Calculated properties

| compound | space group | case | method | remark | result |
|---|---|---|---|---|---|
| trigonal ordered In₀.₁₂₅Ga₀.₃₇₅Al₀.₅N | P3m1, #156 | [0001] axis strained uniaxially by +0.75% | GGA-PBEsol | - | electron effective mass 0.28 m_0 |
| trigonal LiSmPd₂P₂ | P-3m1, #164 | [1-100] axis strained uniaxially by -2.4% | GGA-PBEsol | - | magnetization M 0.92 μB per atom |
| trigonal ordered Zn₀.₅Hg₀.₅S₀.₅Se₀.₅ | P3m1, #156 | (10-10)-plane biaxial strain: -1.5% | rVV10+U | - | E(ε) − E(0) 3.038 meV/atom; average in-plane stress (tensile positive) -1.253 GPa |
| tetragonal RhCo₃Ni₂Ga₆ | I4/mmm, #139 | same cell size and shape as RhCo₃Ni₂Al₆ | r²SCAN | - | average DOS within approximately ±0.4 eV of the Fermi level 0.335 states/eV per atom; electron spin polarization in an energy window around EF 13.11 % |
| ZrCoGe | P63/mmc | - | GGA-PBEsol | - | calculated bandgap energy 0.00 eV |
| C22H2F10O2Se3 | P-1 | - | r2SCAN+D3(BJ) | doubtful: it includes the strain energy of another functional's geometry | E_form -0.45 eV per atom |
| Pt4S3Se3Te2 | Cm | +3.6% shear strain between [100] and [010] | LDA | - | calculated bandgap energy 0.00 eV |
| tetragonal Pt₄NiHg | P4/mmm, #123 | - | r²SCAN | - | E_form -0.04 eV per atom |
| orthorhombic Y₅ScRh₃Pd₃ | Imm2, #44 | - | LDA | - | average DOS within approximately ±0.4 eV of the Fermi level 0.565 states/eV per atom |
| monoclinic ordered Ta₀.₅Nb₀.₅C | C2/m, #12 | C2/m ordering | LDA | doubtful: it includes the strain energy of another functional's geometry | ΔE vs. Cm order 0.660 meV/atom |
| MnFe2Sn | P4/mmm | - | optB86b-vdW | doubtful: it includes the strain energy of another functional's geometry | E_form 0.09 eV per atom |
| Co10CuNi | Cm | - | MS-B86bl | doubtful: it includes the strain energy of another functional's geometry | E_form 0.03 eV per atom |